Crystal; Symmetry; Case; Theory; Remark; Result
ordered Ta₀.₁₂₅Nb₀.₈₇₅; Immm; -; HISS; -; electronic density of states near the Fermi level (within about 0.2 eV) 1.177 states/eV per atom
FePt₆Cu; P4/mmm; -; HSE06; -; "electronic density of states near the Fermi level (within about 0.2 eV) 0.504 states/eV per atom; degree of spin polarisation around EF 4.70 %; largest atomic spin magnetic moment 3.794 Bohr magnetons"
rubidium tetrafluoroaurate; P4/mmm; -; SG4; -; electronic density of states near the Fermi level (within about 0.2 eV) 0.158 states/eV per atom
Ti5Al2C3; R-3m; +1% uniaxial strain along [11-20]; PBEsol; -; "electronic density of states near the Fermi level (within about 0.2 eV) 0.335 states/eV per atom; energy relative to the unstrained structure 1.256 meV atom⁻¹; σ (uniaxial, tension positive) 3.122 GPa"
PdIn; Pm-3m; +3% isotropic strain within the (111) plane; mTASK; -; electronic density of states near the Fermi level (within about 0.2 eV) 0.322 states/eV per atom
CoFePtNi; P4mm; -; WC; -; "electronic density of states near the Fermi level (within about 0.2 eV) 1.013 states/eV per atom; Fermi velocity averaged over the Fermi surface 2.347 10⁵ m/s; degree of spin polarisation around EF -69.86 %; largest atomic spin magnetic moment 3.010 Bohr magnetons"
LaNiRhSn2; P4/nmm; -4.5% biaxial strain in the (001) plane; r2SCAN+rVV10; doubtful; electronic density of states near the Fermi level (within about 0.2 eV) 0.496 states/eV per atom
PtCu2; P-3m1; -; PBEsol; -; "electronic density of states near the Fermi level (within about 0.2 eV) 0.358 states/eV per atom; Fermi velocity averaged over the Fermi surface 8.250 10⁵ m/s"